At the PW91 level, 413 MAX phase Ti4AlN3 shows an enthalpy of formation of -1.69 eV atom⁻¹.
At the DFT-PBE level, AlGa3N2AsP (space group Cm) shows an enthalpy of formation of -0.33 eV atom⁻¹.
According to MACE-MPA-0 (machine-learned potential), GaAlO3 (space group R-3) has an enthalpy of formation of -2.57 eV atom⁻¹.
According to DFT-PBE, BaGa2ZrO6 (space group P4/mmm) (remark: doubtful: it includes the strain energy of another functional's geometry) has an enthalpy of formation of -2.17 eV atom⁻¹.
According to MACE-MPA-0 (machine-learned potential), Pb6Ge5Sn (space group P3m1) (remark: doubtful: it relaxed to a cell whose proportions differ from the given one's by over 8%) has an enthalpy of formation of 0.21 eV atom⁻¹.
According to DFT-PBEsol, HfZr2Ti3N6 (space group Cm) has an enthalpy of formation of -1.92 eV atom⁻¹.
According to DFT-PBEsol, MnNbO4 (space group P2/c) (remark: not the ground state) has an enthalpy of formation of -2.26 eV atom⁻¹.
According to RPBE, TaSiC2 (space group P3m1) (remark: doubtful: it includes the strain energy of another functional's geometry) has an enthalpy of formation of 0.08 eV atom⁻¹.
According to DFT-PBEsol, BaSrV2O6 (space group Fm-3m) has an enthalpy of formation of -2.84 eV atom⁻¹.
At the DFT-PBE level, Sc5Ni4Si6 (space group Immm) shows an enthalpy of formation of -0.86 eV atom⁻¹.
According to MACE-MPA-0 (machine-learned potential), B1 GaSb (remark: doubtful: it includes the strain energy of another functional's geometry) has an enthalpy of formation of 0.02 eV atom⁻¹. Measurements on GaSb (zincblende, F-43m) find a formation enthalpy of -43.9 kJ/mol, or -0.227 eV/atom (300 K).
At the DFT-PBEsol level, MnS2 (space group Pnma) shows an enthalpy of formation of -0.58 eV atom⁻¹. Measurements on MnS2 (hauerite, Pa-3) find a formation enthalpy of -223.8 kJ/mol, or -0.7732 eV/atom (298 K).
At the DFT-PBE level, HfTaSi (space group Ima2) (remark: doubtful: it includes the strain energy of another functional's geometry) shows an enthalpy of formation of -0.63 eV atom⁻¹.
At the DFT-PBE level, Ga6Sb5Bi (space group P-4m2) shows an enthalpy of formation of -0.13 eV atom⁻¹.
According to PBE+U, Mn2Mo2O7 (space group Fdd2) has an enthalpy of formation of -2.02 eV atom⁻¹.
According to PET-MAD-S 1.6+D3(BJ) (machine-learned potential), CsNa2CuSe2 (space group P4mm) has an enthalpy of formation of -0.70 eV atom⁻¹.
At the DFT-PBEsol level, CuBiNF (space group P3m1) shows an enthalpy of formation of -0.21 eV atom⁻¹.
At the DFT-r2SCAN level, ordered Ge0.75Si0.25 (space group P3m1) shows an enthalpy of formation of 0.03 eV atom⁻¹.
At the LAK level, cubic perovskite AgMgF3 shows an enthalpy of formation of -2.97 eV atom⁻¹.
According to MACE-MPA-0+D3(BJ) (machine-learned potential), GaLuO3 (space group Cm) (remark: doubtful: the cells may differ in a second way, such as a distortion that only some of them made, so their differences needn't come from the stated change) has an enthalpy of formation of -2.95 eV atom⁻¹.
At the revTPSS level, HgBa2CuO4 (space group P4/mmm) (remark: doubtful: it includes the strain energy of another functional's geometry) shows an enthalpy of formation of -1.60 eV atom⁻¹.
At the SevenNet-l3i5+D3(BJ) (machine-learned potential) level, HfPtS4 (space group P2/m) shows an enthalpy of formation of -1.03 eV atom⁻¹.
According to vdW-DF, Ge2Sb2Te5 (space group Cm) has an enthalpy of formation of -0.08 eV atom⁻¹. When Ge2Sb2Te5 (layered tetradymite-like, P-3m1) is measured, the formation enthalpy is -96.16 kJ/mol, or -0.1107 eV/atom (298 K, silver-saturated, extrapolated from 455-505 K, EMF of galvanic cells).
At the SevenNet-0 (machine-learned potential) level, LuYPCl (space group R3m) shows an enthalpy of formation of -1.62 eV atom⁻¹.